{"formula": "Σ3 (111)[1-10] symmetric tilt grain boundary in CsCl-type NiAl", "xc": "r2SCAN", "remark": "not checked against measurements", "W_sep [J/m2]": 3.69}